Computed values

Q: What does PBEsol give for the neutral point defect Hᵢ in LiBaGaF₆ in P312 (27-atom simulation cell)?
A: The net spin magnetization integrated over the cell is 1 Bohr magnetons and the largest single-site spin moment (m_max) is 0.737 Bohr magnetons.

Q: What does PBEsol give for Mg₃ZnCd₆In₆ in P1?
A: The density of states within about 0.4 eV of the Fermi energy is 0.368 states/eV per atom.

Q: What does PET-MAD-S 1.6 (machine-learned potential) give for the (11-20) surface of SrLa in P-6m2 (11.6 Å film)?
A: The E_surf is 0.5 J m-2.

Task: estimate the PBE result for the neutral point defect Cᵢ in Zr₂TaNbN₄ in P-6m2 (32-atom simulation cell).
Answer: density of states within about 0.4 eV of the Fermi energy 0.346 states/eV per atom